DFT results

## Sn2Hf2Ge4SO15 (No. 8), far configuration
DFT (r2SCAN) results
remark: doubtful: it includes the strain energy of another functional's geometry
binding energy E_b of the defect pair (negative for attraction): -0.627 eV

## ZnTa2SO5 (Amm2), close pair
SCAN+rVV10 results
remark: doubtful: it includes the strain energy of another functional's geometry
binding energy E_b of the defect pair (negative for attraction): -0.850 eV

## Mo2TiWSe7S (No. 1), far configuration
rVV10 results
remark: doubtful: the reference from which the result counts may be unsound
binding energy E_b of the defect pair (negative for attraction): 0.103 eV

## Sn7ZrPt8 (No. 187), far configuration
CHGNet 0.3.0 (machine-learned potential) results
remark: doubtful: it relaxed to a cell whose proportions differ from the given one's by over 8%
binding energy E_b of the defect pair (negative for attraction): 0.025 eV

## Sn5AlGe8Te14 (No. 1), close dopant pair
DFT-PBEsol results
remark: doubtful
binding energy E_b of the defect pair (negative for attraction): -0.209 eV

## Ga6AuPd5Mg3Ca3 (No. 12), close dopant pair
DFT-PBEsol results
remark: doubtful
binding energy E_b of the defect pair (negative for attraction): 0.029 eV

## Sn2Hg2Ag4S5ClSe2 (No. 1), close dopant pair
vdW-DF2 results
remark: doubtful: it includes the strain energy of another functional's geometry
binding energy E_b of the defect pair (negative for attraction): -0.653 eV

## Sn3TiSAsSe6 (No. 6), intermediate pair
BEEF-vdW results
remark: doubtful: it includes the strain energy of another functional's geometry
binding energy E_b of the defect pair (negative for attraction): -0.864 eV